the gas-phase reaction NiHI → Ni + HI | transition-state theory on ωB97M-V//PBE0-D3(BJ) (remark: not checked against measurements; the saddle lies below the separated products; spin-orbit coupling is treated only roughly; a ground state's spin is unsure) | decadic logarithm of k∞ in s⁻¹ at a temperature of 200 °C: -6.0 | decadic logarithm of k∞ in s⁻¹ at a temperature of 300 °C: -2.7 | decadic logarithm of k∞ in s⁻¹ at a temperature of 400 °C: -0.4